{"formula": "gas-phase ion-pair formation e⁻ + Co(CO)2(NO)(CNMe) → Co(CO)(NO)(CNMe)⁻ + CO⁺ + e⁻", "case": "CNMe: methyl isocyanide", "xc": "ωB97M-V//ωB97X-D3(BJ)", "remark": "not checked against measurements; the double hybrid and the other functionals disagree; spin-contaminated", "thermochemical reaction threshold ΔE(0 K) [eV]": 14.39}
{"formula": "gas-phase dissociative ionization e⁻ + Ni(EtCp)2 → Ni(EtCp) + EtCp⁺ + 2 e⁻", "xc": "PBE0-D3(BJ)//ωB97X-D3(BJ)", "remark": "not checked against measurements; a ground state's spin is unsure", "thermochemical reaction threshold ΔE(0 K) [eV]": 11.34}
{"formula": "gas-phase dissociative electron attachment e⁻ + Zn(acac)2 → Zn(acac) + acac⁻", "case": "acac: acetylacetonato", "xc": "ωB97M-V//ωB97X-D3(BJ)", "remark": "not checked against measurements", "thermochemical reaction threshold ΔE(0 K) [eV]": 1.57}
{"formula": "electron-attachment-induced cleavage of vapor-phase SnOCl into neutral SnO and the atomic chlorine anion", "xc": "B2GP-PLYP-D3(BJ)//ωB97X-D3(BJ)", "remark": "not checked against measurements", "thermochemical reaction threshold ΔE(0 K) [eV]": -1.87}
{"formula": "gas-phase dissociative ionization e⁻ + SiF2(OtBu) → SiF2 + OtBu⁺ (rearranged) + 2 e⁻", "xc": "r²SCAN-D4//ωB97X-D3(BJ)", "remark": "not checked against measurements", "thermochemical reaction threshold ΔE(0 K) [eV]": 9.03}
{"formula": "gas-phase dissociative electron attachment e⁻ + AlMe2I → AlMe2⁻ + I", "xc": "r²SCAN-D4//ωB97X-D3(BJ)", "remark": "not checked against measurements", "thermochemical reaction threshold ΔE(0 K) [eV]": 2.98}
{"formula": "the gas-phase dissociative ionization e⁻ + TiF4(SMe2) → TiF3(SMe2)⁺ + F + 2 e⁻", "xc": "B2GP-PLYP-D3(BJ)//ωB97X-D3(BJ)", "remark": "not checked against measurements", "thermochemical reaction threshold ΔE(0 K) [eV]": 12.33}
{"formula": "the gas-phase ion-pair formation e⁻ + Fe(CO)4(SMe2) → Fe(CO)4⁻ + Me2S⁺ + e⁻", "xc": "B2GP-PLYP-D3(BJ)//ωB97X-D3(BJ)", "remark": "not checked against measurements; the double hybrid and the other functionals disagree; spin-contaminated", "thermochemical reaction threshold ΔE(0 K) [eV]": 9.27}
{"formula": "gas-phase dissociative electron attachment e⁻ + SiMe(NHMe) → Si(NHMe) + CH3⁻", "xc": "CCSD(T)//ωB97X-D3(BJ)", "remark": "not checked against measurements", "thermochemical reaction threshold ΔE(0 K) [eV]": 3.04}
{"formula": "gas-phase DEA channel C2F5CN + e⁻ → CF2CN⁻ + CF3", "case": "parent molecule: pentafluoropropionitrile", "xc": "PBE0-D3(BJ)//ωB97X-D3(BJ)", "remark": "not checked against measurements", "thermochemical reaction threshold ΔE(0 K) [eV]": 1.66}
{"formula": "e⁻ + N2H4 → [NH2]⁻ + NH2 (DEA, gas phase)", "case": "parent molecule: hydrazine", "xc": "PBE0-D3(BJ)//ωB97X-D3(BJ)", "remark": "not checked against measurements", "thermochemical reaction threshold ΔE(0 K) [eV]": 2.17}
{"formula": "the gas-phase dissociative ionization e⁻ + RhCl2(NH2) → RhCl(NH2)⁺ + Cl + 2 e⁻", "xc": "PBE0-D3(BJ)//ωB97X-D3(BJ)", "remark": "not checked against measurements; a ground state's spin is unsure", "thermochemical reaction threshold ΔE(0 K) [eV]": 11.47}
{"formula": "the gas-phase dissociative ionization e⁻ + La(iPrCp)2 → La(iPrCp)⁺ (rearranged) + iPrCp + 2 e⁻", "xc": "r²SCAN-D4//ωB97X-D3(BJ)", "remark": "not checked against measurements", "thermochemical reaction threshold ΔE(0 K) [eV]": 8.62}
{"formula": "dissociative electron attachment to gas-phase SiF(NCO) yielding Si(NCO)⁻ + F", "xc": "B2GP-PLYP-D3(BJ)//ωB97X-D3(BJ)", "remark": "not checked against measurements", "thermochemical reaction threshold ΔE(0 K) [eV]": 5.06}
{"formula": "the gas-phase dissociative electron attachment e⁻ + allyl → CH2CHCH + H⁻", "case": "parent molecule: allyl radical", "xc": "B2GP-PLYP-D3(BJ)//ωB97X-D3(BJ)", "remark": "not checked against measurements", "thermochemical reaction threshold ΔE(0 K) [eV]": 4.10}
{"formula": "the gas-phase dissociative ionization e⁻ + ZnCl(dmae) → Zn(dmae)⁺ + Cl + 2 e⁻", "case": "dmae: 2-dimethylaminoethoxo", "xc": "ωB97M-V//ωB97X-D3(BJ)", "remark": "not checked against measurements", "thermochemical reaction threshold ΔE(0 K) [eV]": 11.30}
{"formula": "electron-induced cleavage of a free BF(NH2)2 molecule into neutral BF(NH2), the NH2⁺ fragment ion and 2 outgoing electrons", "xc": "B2GP-PLYP-D3(BJ)//ωB97X-D3(BJ)", "remark": "not checked against measurements", "thermochemical reaction threshold ΔE(0 K) [eV]": 16.58}
{"formula": "gas-phase dissociative electron attachment e⁻ + TaCl4(acac) → TaCl4⁻ + acac", "case": "acac: acetylacetonato", "xc": "PBE0-D3(BJ)//ωB97X-D3(BJ)", "remark": "not checked against measurements; a ground state's spin is unsure", "thermochemical reaction threshold ΔE(0 K) [eV]": 2.47}
{"formula": "gas-phase dissociative ionization e⁻ + ZnH(SiMe3) → ZnH⁺ + SiMe3 + 2 e⁻", "xc": "PBE0-D3(BJ)//ωB97X-D3(BJ)", "remark": "not checked against measurements", "thermochemical reaction threshold ΔE(0 K) [eV]": 10.68}
{"formula": "gas-phase dipolar dissociation e⁻ + ZnF → Zn⁺ + F⁻ + e⁻", "xc": "r²SCAN-D4//ωB97X-D3(BJ)", "remark": "not checked against measurements", "thermochemical reaction threshold ΔE(0 K) [eV]": 9.26}
{"formula": "reaction InH2(PH3)(g) + e⁻ → InH2⁻(g) + PH3⁺(g) + e⁻", "xc": "CCSD(T)//ωB97X-D3(BJ)", "remark": "not checked against measurements", "thermochemical reaction threshold ΔE(0 K) [eV]": 8.72}
{"formula": "gas-phase dissociative electron attachment e⁻ + HfCp2Br → HfCp2 + Br⁻", "xc": "PBE0-D3(BJ)//ωB97X-D3(BJ)", "remark": "not checked against measurements; a ground state's spin is unsure", "thermochemical reaction threshold ΔE(0 K) [eV]": 1.49}
{"formula": "gas-phase ion-pair formation e⁻ + Htriaz → CH3CHNNNHCH(CH3)2⁺ + CH3⁻ + e⁻", "case": "parent molecule: 1,3-diisopropyltriazene", "xc": "r²SCAN-D4//ωB97X-D3(BJ)", "remark": "not checked against measurements", "thermochemical reaction threshold ΔE(0 K) [eV]": 9.03}
{"formula": "gas-phase dissociative ionization e⁻ + Zr(OiPr)4 → Zr(OiPr)3⁺ + OiPr + 2 e⁻", "xc": "PBE0-D3(BJ)//ωB97X-D3(BJ)", "remark": "not checked against measurements", "thermochemical reaction threshold ΔE(0 K) [eV]": 10.36}